DFT results

Within GGA-PBEsol, the point defect Zn_Al (site 4 of 5) in ordered W0.5Mo0.5Al5 (P312, trigonal) (substituted fraction x = 1/40) is found to have a cell length a of 4.876 Å, a unit cell dimension c of 8.821 Å, a mean dopant-site bond length (CN = 12) of 2.760 Å and a per-atom volume change ΔV/V0 of -0.160 %.
Within GGA-PBEsol, Fe substituting for Co in hcp Co (P63/mmc) (1 in 36) is found to have a cell length a of 2.459 Å, a unit cell dimension c of 3.975 Å, a mean dopant-site bond length (CN = 12) of 2.462 Å and a per-atom volume change ΔV/V0 of 0.240 %.
NiZrF6 (Fm-3m) was studied in GGA-PBE, where its cell length a equals 8.077 Å.
Within GGA-PBEsol, HfGeZrTiO8 (Pm) is found to have a cell length a of 4.667 Å, a b-axis lattice constant of 3.090 Å, a unit cell dimension c of 9.378 Å and a β (conventional cell) of 90.56 °.
Within PBE+D3(BJ), the point defect Ga_Ti in TiMoS2Te2 (P3m1, trigonal) (substituted fraction x = 1/4) is found to have a cell length a of 3.391 Å, a unit cell dimension c of 13.08 Å, a mean dopant-site bond length (CN = 3) of 2.257 Å and a per-atom volume change ΔV/V0 of 2.413 %.
The point defect Ni_Zn (site 1 of 2) in MgZn2O3 (P3m1, trigonal) (25% Ni doping) was studied in DFT-LDA, where its cell length a equals 3.176 Å, its unit cell dimension c equals 7.738 Å, its mean dopant-site bond length (CN = 4) equals 1.921 Å and its per-atom volume change ΔV/V0 equals -1.561 %.
Within GGA-PBEsol, the point defect W_Hf in B2 HfCo (substituted fraction x = 1/16) (remark: not the ground state) is found to have a cell length a of 3.098 Å, a mean dopant-site bond length (CN = 8) of 2.671 Å and a per-atom volume change ΔV/V0 of -0.738 %.
Within GGA-PBEsol, Al3PAs2 (I-4m2, tetragonal) is found to have a cell length a of 3.971 Å, a unit cell dimension c of 16.83 Å, a ρ of 3.276 g/cm3, an average nearest-neighbor distance ⟨dNN⟩ of 2.422 Å and a min. internuclear distance of 2.393 Å.
The point defect C_N (site 5 of 5) in ordered Sc0.2In0.6Al0.2N (R3m, rhombohedral) (substituted fraction x = 1/15) was studied in GGA-PBEsol, where its cell length a equals 3.444 Å, its unit cell dimension c equals 41.83 Å, its mean dopant-site bond length (CN = 4) equals 2.141 Å and its per-atom volume change ΔV/V0 equals 0.750 %.
The point defect Cl_Se (next to 3 Sb) in SbVSe4 (P-6m2, hexagonal) (6.25% Cl doping) was studied in PBE+D3(BJ), where its cell length a equals 3.478 Å, its unit cell dimension c equals 12.79 Å, its mean dopant-site bond length (CN = 3) equals 2.886 Å and its per-atom volume change ΔV/V0 equals 0.214 %.
PbHgTe2 (R3m, rhombohedral) was studied in r2SCAN+D3(BJ), where its cell length a equals 4.566 Å, its unit cell dimension c equals 25.42 Å, its ρ equals 7.195 g/cm3, its average nearest-neighbor distance ⟨dNN⟩ equals 2.891 Å and its average interlayer spacing equals 8.473 Å.
Within GGA-PBEsol, the point defect O_F in cadmium difluoride (I4/mmm, tetragonal) (biaxial ε∥ = -1.2% on (001), 6.25% O) is found to have a cell length a of 3.761 Å, a mean dopant-site bond length (CN = 4) of 2.294 Å and a per-atom volume change ΔV/V0 of 0.220 %.
The point defect Ga_Zn (site 1 of 2) in 4H-zinc monosulfide (P63mc, hexagonal) (substituted fraction x = 1/16) was studied in GGA-PBEsol, where its cell length a equals 3.805 Å, its unit cell dimension c equals 12.46 Å, its mean dopant-site bond length (CN = 4) equals 2.421 Å and its per-atom volume change ΔV/V0 equals 1.459 %.
Within GGA-PBE, the point defect Sn_Al (next to 6 Al and 8 Ru) in Ru2Cu3Al5 (P4/mmm, tetragonal) (substituted fraction x = 1/20) is found to have a cell length a of 3.081 Å, a unit cell dimension c of 14.39 Å, a mean dopant-site bond length (CN = 14) of 2.832 Å and a per-atom volume change ΔV/V0 of 1.347 %.
SnSSe (I41md) was studied in r²SCAN, where its cell length a equals 7.562 Å and its unit cell dimension c equals 10.68 Å.
When BaPdF4 (I4/mcm) is measured, a = 6.12, c = 10.981 Å (KBrF4 type). BaPdF4 (I4/mcm, tetragonal) was studied in GGA-PBE, where its cell length a equals 6.274 Å and its unit cell dimension c equals 11.04 Å.
hexagonal close-packed platinum was studied in GGA-PBEsol, where its cell length a equals 2.725 Å and its unit cell dimension c equals 4.704 Å.
Within GGA-PBEsol, ordered Sc0.5Al0.5N (P4/mmm, tetragonal) is found to have a cell length a of 3.034 Å, a unit cell dimension c of 4.310 Å, a ρ of 4.185 g/cm3, an average nearest-neighbor distance ⟨dNN⟩ of 2.145 Å and a min. internuclear distance of 2.145 Å.
The point defect In_Ge (5-fold site) in CaBe2Ge2 (Cmme, orthorhombic) (substituted fraction x = 1/12) was studied in GGA-PBEsol, where its cell length a equals 5.658 Å, its b-axis lattice constant equals 5.672 Å, its unit cell dimension c equals 9.921 Å, its mean dopant-site bond length (CN = 5) equals 2.510 Å and its per-atom volume change ΔV/V0 equals 1.660 %.
TaNb3O8 (Cmmm) was studied in GGA-PBE, where its cell length a equals 6.985 Å, its b-axis lattice constant equals 7.004 Å, its unit cell dimension c equals 5.859 Å, its ρ equals 6.809 g/cm3, its average nearest-neighbor distance ⟨dNN⟩ equals 2.024 Å and its min. internuclear distance equals 1.998 Å.
ordered Hf0.5Ti0.5Si (P21/m, monoclinic) was studied in GGA-PBE, where its cell length a equals 5.143 Å, its b-axis lattice constant equals 3.715 Å, its unit cell dimension c equals 6.750 Å, its ρ equals 7.276 g/cm3, its average nearest-neighbor distance ⟨dNN⟩ equals 2.538 Å and its β (conventional cell) equals 90.94 °.
Within GGA-PBEsol, FePdPb4 (I422) is found to have a cell length a of 6.832 Å, a unit cell dimension c of 5.729 Å, a ρ of 12.31 g/cm3, an average nearest-neighbor distance ⟨dNN⟩ of 2.905 Å and an average distance between Pb and its 15 nearest neighbours of 3.367 Å.
The point defect Cl_O (next to 1 Al and 2 Ga) in GaAlO3 (Cm, monoclinic) (substituted fraction x = 1/18) was studied in GGA-PBE, where its cell length a equals 12.61 Å, its b-axis lattice constant equals 3.038 Å, its unit cell dimension c equals 5.855 Å, its mean dopant-site bond length (CN = 3) equals 2.285 Å and its per-atom volume change ΔV/V0 equals 5.589 %.
Ti2CN (R-3m, rhombohedral) was studied in r²SCAN, where its cell length a equals 3.022 Å and its unit cell dimension c equals 14.87 Å.